At the MS1 level, AuAgCs$_2$S$_2$ [Ama2] (remark: doubtful: it includes the strain energy of another functional's geometry) shows an E$_{rel}$ (reference: P$\bar{6}$m2 ordering, 0% unlike pairs) of 4.438 meV atom⁻¹.
At the HSE06 hybrid DFT level, Zn$_2$Cs$_2$SbP [Pmma] (remark: doubtful: it includes the strain energy of another functional's geometry) shows an E$_{rel}$ (reference: P$\bar{6}$m2 ordering, 0% unlike pairs) of -36.40 meV atom⁻¹.
According to mBEEF, WMoSe4 [Pm] (remark: doubtful: it includes the strain energy of another functional's geometry) has an E$_{rel}$ (reference: P$\bar{6}$m2 ordering, 0% unlike pairs) of -2.601 meV atom⁻¹.
According to DFT-LDA, WMoS4 [P-6m2] (P-6m2 order with 50% unlike pairs) (remark: doubtful: it includes the strain energy of another functional's geometry) has an E$_{rel}$ (reference: P$\bar{6}$m2 ordering, 0% unlike pairs) of -1.767 meV atom⁻¹.